{"compound": "atomic N on the bare surface of amorphous HfO2", "system": "areal density of adsorbates: 0.84 nm⁻²", "method": "r2SCAN+rVV10", "remark": "one small patch, and a learned potential made the glass; a bond of the surface opens", "shortest bond from adsorbate N to surface Hf [angstrom]": 2.20, "shortest bond from adsorbate N to surface O [angstrom]": 1.35}